Calculated properties

Compound & System & Functional & Result \\
\hline
H-covered diamond(111) & neutral Ge atom on C's site, 0.88 nm² supercell & r²SCAN+rVV10 & mean length of the Ge atom's bonds to the host (in the top atomic layer) 1.84 Å; mean length of the Ge atom's bonds to the host (in the second atomic layer) 1.82 Å; mean length of the Ge atom's bonds to the host (in the third atomic layer) 1.79 Å; mean length of the Ge atom's bonds to the host (in the fourth atomic layer) 1.77 Å; mean length of the Ge atom's bonds to the host (in the eighth atomic layer) 1.76 Å \\
H/Si(001)-(2×1) with ε∥ = +1.5% & neutral Ge atom on Si's site, 2.44 nm² surface cell & r²SCAN+rVV10 & average bond length between a Ge atom in the sixth atomic layer and its host neighbors 2.40 Å; mean length of the Ge atom's bonds to the host (in the ninth atomic layer) 2.40 Å \\
InP(001)-2×2:H & neutral Ge atom on In's site, one H adsorbed on each dimer, 1.39 nm² slab cell & r²SCAN+rVV10 & avg. Ge-host bond length (Ge in atomic layer 2) 2.49 Å; mean length of the Ge atom's bonds to the host (in the fourth atomic layer) 2.35 Å; average bond length between a Ge atom in the sixth atomic layer and its host neighbors 2.43 Å; mean length of the Ge atom's bonds to the host (in the eighth atomic layer) 2.44 Å; mean length of the Ge atom's bonds to the host (in the tenth atomic layer) 2.45 Å \\